Computed values

Crystal	Space group	Functional	Electronic permittivity in r2SCAN
Cs3AlF6	Fm-3m	r2SCAN, on the structure from PBE0	2.18